First-principles data

r²SCAN, averaged at 300 K, over all directions run on ilmenite-type lithium metaarsenate finished: average effective mass of holes = 5.00 m₀
r²SCAN+rVV10, without spin-orbit coupling, averaged at 300 K, over all directions run on tetragonal Al₃CuP₂Se₂ in #115 finished: average effective mass of holes = 1.26 m₀
r²SCAN+rVV10, without spin-orbit coupling, averaged at 300 K, over all directions run on Li3BN2 in P42/mnm finished: average effective mass of holes = 1.49 m₀
r²SCAN, averaged at 300 K, over all directions run on Sr3B2S6 in C2/c finished: average effective mass of holes = 1.40 m₀
r²SCAN+rVV10, averaged at 300 K run on monoclinic ZnCa₂S₃ in #9 finished: average effective mass of holes = 0.93 m₀
r²SCAN+rVV10, without spin-orbit coupling, averaged at 300 K, over all directions run on cubic MoCaSrBaO₆ in #216 finished: average effective mass of holes = 2.38 m₀
r²SCAN+rVV10, averaged at 300 K run on monoclinic strontium dialuminate in #15 finished: average effective mass of holes = 2.06 m₀
r²SCAN+rVV10, averaged at 300 K run on stannite silver zinc tin sulfide finished: average effective mass of holes = 0.86 m₀
r²SCAN, averaged at 300 K, over all directions run on beta-lithium gallate finished: average effective mass of holes = 1.94 m₀
r²SCAN+rVV10, averaged at 300 K run on SrBiO2Cl in Cmcm finished: average effective mass of holes = 2.52 m₀
r²SCAN+rVV10, averaged at 300 K run on orthorhombic lithium aluminum selenide in #33 finished: average effective mass of holes = 1.27 m₀
r²SCAN+rVV10, without spin-orbit coupling, averaged at 300 K, over all directions run on monoclinic WBi₃O₇ in #5 finished: average effective mass of holes = 1.82 m₀
r²SCAN+U+rVV10, without spin-orbit coupling, averaged at 300 K, over all directions run on orthorhombic CrTlO₃ in #62 finished: average effective mass of holes = 3.13 m₀
r²SCAN, averaged at 300 K, over all directions run on hexagonal TlCsO₂ in #194 finished: average effective mass of holes = 2.10 m₀
r²SCAN, averaged at 300 K, over all directions run on double perovskite YBa₂SbO₆ in #225 finished: average effective mass of holes = 2.19 m₀
r²SCAN, averaged at 300 K, over all directions run on monoclinic AlGa₂InO₆ in #8 finished: average effective mass of holes = 3.39 m₀
r²SCAN+rVV10, averaged at 300 K run on triclinic bismuth triazide in #2 finished: average effective mass of holes = 1.24 m₀
r²SCAN+rVV10, without spin-orbit coupling, averaged at 300 K, over all directions run on tetragonal lithium metathioborate in #122 finished: average effective mass of holes = 0.54 m₀
r²SCAN+rVV10, averaged at 300 K run on cubic potassium aluminate finished: average effective mass of holes = 2.02 m₀
r²SCAN+rVV10, without spin-orbit coupling, averaged at 300 K, over all directions run on CuCd2GaTe4 in I-42m finished: average effective mass of holes = 0.62 m₀
r²SCAN+rVV10, averaged at 300 K run on cubic ZnMgK₂F₆ in #225 finished: average effective mass of holes = 9.10 m₀
r²SCAN+U, without spin-orbit coupling, averaged at 300 K, over all directions run on double perovskite NbCoSr₂O₆ in #225 finished: average effective mass of holes = 3.97 m₀
r²SCAN+rVV10, averaged at 300 K run on tetragonal ZnCa₄O₅ in #79 finished: average effective mass of holes = 2.64 m₀
r²SCAN, without spin-orbit coupling, averaged at 300 K, over all directions run on delafossite copper gallium oxide finished: average effective mass of holes = 2.01 m₀